First-principles data

| Formula | Symmetry | System | Functional | Remark | Surface energy [J/m2] |
|---|---|---|---|---|---|
| As4Te4(001) surface | P2_1/c, no. 14 | - | r2SCAN+rVV10 | - | 0.2 |
| Sc2O3 (scandium oxide) | R-3c, no. 167 | (10-14) surface | r²SCAN | - | 1.7 |
| MnGaAs2 (manganese gallium arsenide) | I-42d, no. 122 | (110) surface | r²SCAN | - | 0.7 |
| intermetallic Au2Ga3Al(001) surface | P4/mmm, no. 123 | - | r²SCAN | - | 0.9 |
| HgInBiTe (mercury indium bismuth telluride) | Cmmm, no. 65 | (331) surface | r2SCAN+rVV10 | - | 0.2 |
| intermetallic Y4MgFe(211) surface | F-43m, no. 216 | - | r²SCAN | - | 1.1 |
| CaY2O4 (calcium yttrium oxide) | I-42d, no. 122 | (110) surface | r²SCAN | - | 1.5 |
| MgCuAs (magnesium copper arsenide) | Pnma, no. 62 | (111) surface | r²SCAN | - | 0.8 |
| TiTa3N4 (titanium tantalum nitride) | Pm-3m, no. 221 | (110) surface | r²SCAN | perhaps lowered by a distortion | 1.8 |
| K3AsTeS3 | Pnma | (010) surface | r²SCAN | - | 0.2 |
| B2Fe5Si(105) surface | I4/mcm, no. 140 | - | GGA-PBEsol | - | 2.9 |
| intermetallic LuRu(111) surface | Pm-3m, no. 221 | - | r²SCAN | - | 2.0 |
| CdSnSb2 (cadmium tin antimonide) | I-42d, no. 122 | (111) surface | r2SCAN+rVV10 | - | 0.6 |
| LiCd2InTe4 (lithium cadmium indium telluride) | I-42m, no. 121 | (110) surface | r²SCAN | - | 0.3 |
| Cu2V6O15 | C2/m | (10-1) surface | r²SCAN | perhaps lowered by a distortion | 0.7 |
| Ca3La2Fe2Nb2As2N6S | I4/mmm | (001) surface | r²SCAN | - | 0.6 |
| intermetallic Fe8Al(21-31) surface | R-3, no. 148 | - | r²SCAN | - | 2.5 |
| double perovskite Cl6Cs2InSb(111) surface | - | another cut | r²SCAN | - | 0.1 |
| MgCd3S4 (magnesium cadmium sulfide) | I-42m, no. 121 | (110) surface | r²SCAN | - | 0.5 |
| At4CsRb2Tl(01-18) surface | R-3m, no. 166 | - | r2SCAN+rVV10 | - | 0.2 |
| intermetallic ThIrCu(102) surface | Pnma, no. 62 | - | r²SCAN | - | 1.4 |
| intermetallic YCoAl4(010) surface | Cmcm, no. 63 | no spin | r²SCAN | - | 1.5 |
| B2N5Nb13(01-11) surface | P3, no. 143 | - | r²SCAN | - | 2.8 |
| Hf2Nb2Mn6GaAl | P-3m1 | (10-13) surface | r²SCAN | - | 2.2 |